First-principles data

- In7 Ni4 O16 Sn1 (#10), double counting: following, bands: r2scan, kelvin: 600, wavelength: 5000: r2SCAN+DMFT at 600 K with no U on the anions, paramagnetic, from the conductivity under 0.5 eV DMFT plasma frequency from the optical conductivity below 0.5 eV 2.34 eV
- (0001) Te2 Tl1 Tm1 surface (#166), another termination: r2SCAN+rVV10 (remark: may be polar) surface energy per unit area 0.72 J m⁻²
- O4 Rh1 Sb1 (#65): HSE06 hybrid DFT theoretical minimum direct band gap 1.03 eV
- Bi1 La3 O7 (#63), temperature: 900, bands: hse06, carriers: electrons, doping: 19: phonons at Γ and the response to a field (r2SCAN) static dielectric constant used in AMSET 32.8, effective polar-mode energy Epo 49 meV
- Cr12 O17 S1 (#13): r2SCAN+U elastic shear modulus 112 GPa, tensile modulus 285 GPa
- Si1 Sn4 Te5 (#160): r2SCAN+rVV10 calculated density 6.22 g/cc, decomposition energy ΔEd (compound minus competing phases) 85 meV atom⁻¹, cohesive energy per atom 3.28 eV atom⁻¹
- Ba3Al6Si2O16 (C2): HSE06 hybrid DFT theoretical minimum direct band gap 6.13 eV, theoretical band gap including spin-orbit coupling 6.03 eV
- (102) Au1 Ga1 Se4 Zn2 surface (#121): r2SCAN meta-GGA surface energy per unit area 0.31 J m⁻²
- Al1 As1 Te1 Zn1 (#160), temperature: 300: Boltzmann equation in r2SCAN+rVV10 average lattice thermal conductivity at 300 K (r2SCAN+rVV10) 22.8 W/(m·K), lowest principal lattice thermal conductivity at 300 K from the phonon Boltzmann equation with r2SCAN force constants 19.44 W/(m·K), anisotropy factor κ_lat(max)/κ_lat(min) at T = 300 K from the BTE with the r2SCAN meta-GGA 1.26, mean relative spectral width of the phonon modes at 300 K from Boltzmann transport theory at the r²SCAN level 0.68 %, relative coherence contribution to the lattice thermal conductivity at 300 K (BTE, r2SCAN) 0.28 %
- N4 Pt1 Sc6 (#139): r2SCAN meta-GGA electron-phonon resistivity at 300 K 27.3 μΩ-cm
- Ir1 Re4 W2 (#63): r2SCAN meta-GGA elastic shear modulus 127 GPa, tensile modulus 340 GPa
- Nd3Dy3Pb2C2 (R-3m): r2SCAN meta-GGA mean atomic volume 25.1 Å3/atom
- Ba16 Cu1 Ga4 N16 Zn3 (#47): optB86b-vdW mean atomic volume 22.0 Å3/atom
- Th2Zn17-type Dy2Zn17: r2SCAN meta-GGA plasma energy ħω_p (r2SCAN) 4.46 eV, 300 K resistivity of 8-nm-wide square nanowires calculated with the r²SCAN functional 37.3 μΩ-cm, phonon contribution to the resistivity at 77 K (Ziman formula, r2SCAN meta-GGA) 3.08 μΩ-cm, Drude relaxation time at 300 K (r2SCAN) 14.5 fs, phonon-limited (1/ρ)(dρ/dT) at T = 300 K from r2SCAN 0.352 % per K, ratio of the largest to the smallest principal resistivity 1.15
- O13 Si2 V6 (#2): r2SCAN+U enthalpy of formation -2.68 eV atom⁻¹
- O13 Pb4 Sb2 Sn2 (#20), temperature: 300: r2SCAN meta-GGA c-axis κ_lat at 300 K from first-principles Boltzmann transport (r²SCAN) 1.42 W/(m·K)
- SbTeBr (Pnma): r2SCAN+D4 calculated density 5.48 g/cc, decomposition energy ΔEd (compound minus competing phases) 11 meV atom⁻¹
- Fe1 O8 Sb1 Sn2 (#71): r2SCAN+U bulk modulus B0 207 GPa
- B4 N4 Rb1 (#164): r2SCAN+rVV10 width of the transparency window above the lowest plasmon 3.53 eV, hyperbolic bandwidth 0.53 eV, CIELAB chroma C*ab 67, L* value 57, redness (a*) -9, color coordinate b* 66
- Mg3Zn3Mn2Mo7ON14 (P3m1): Boltzmann equation in r2SCAN relative coherence contribution to the lattice thermal conductivity at 300 K (BTE, r2SCAN) 1.93 %, mean relative spectral width of the phonon modes at 300 K from Boltzmann transport theory at the r²SCAN level 1.07 %
- C2 S2 Si3 (#115): r2SCAN+D4 calculated density 2.83 g/cc, decomposition energy ΔEd (compound minus competing phases) 83 meV atom⁻¹
- HgV2O6 (C2/m): QSGW smallest direct gap from quasiparticle self-consistent GW 4.56 eV
- Ba1 I2 (#225): r2SCAN meta-GGA conduction-band density of states effective mass 1.38 m_0, hole density-of-states effective mass 2.70 m_0, minimum interband spacing to the next-higher band over near-edge electron states 0.99 eV, lightest principal electron mass 0.66 m_0, electron effective mass in the heaviest direction 0.66 m_0, splitting between the spin-up and spin-down conduction band minima 0.00 eV
- Be5 N6 Si2 (#18): r2SCAN with the gap of HSE06, with independent particles maximum principal long-wavelength index of refraction 2.04, E0 (Wemple-DiDomenico model) 11.5 eV